{"compound": "the reaction Al(CH3)3Cl* → Al(CH3)3* + Cl* on Ru(0001)", "method": "RPBE//rev-vdW-DF2", "remark": "a bond is so stretched that an adsorbate may be little more than its pieces; the barrier may be far too high, as the path may not begin at the reactant's lowest pose; further bonds break past the saddle", "activation energy (Ea) relative to the adsorbed reactant state [eV]": 1.17}